DFT results

HSE06 ΔSCF on r2SCAN+rVV10 geometries gives a surface Al atom (bonded to 5 O; 2.4 Å below the adsorbate-free surface's top heavy atom) beside intact adsorbed ZnEt2 on pristine am-Al2O3 surface (coverage 0.90 per nm²) (remark: its lab check passed, but had no case like this; one small patch, and a learned potential made the glass; at best metastable, as a reacted form is lower; a bond of the surface opens) a XPS chemical shift of Al 2p3/2 from the substrate component of 0.52 eV.

HSE06 ΔSCF on r2SCAN+rVV10 geometries predicts that a surface Al atom (bonded to 3 N, and to Co of the adsorbate; 0.1 Å above the adsorbate-free surface's top heavy atom) beside reacted dicobalt hexacarbonyl tert-butylacetylene (rearranged) on bare AlN (10-10) substrate (coverage 0.59 per nm²) (remark: its lab check passed, but had no case like this; other products may be lower) has a XPS chemical shift of Al 2p3/2 from the substrate component of 1.12 eV.